Computed values

compound & functional & remark & activation energy for adatom hopping along the easiest direction [eV] \\
\hline
a single H adatom on Cu(111) & r²SCAN+rVV10 & this method missed its lab check on barriers & 0.135 \\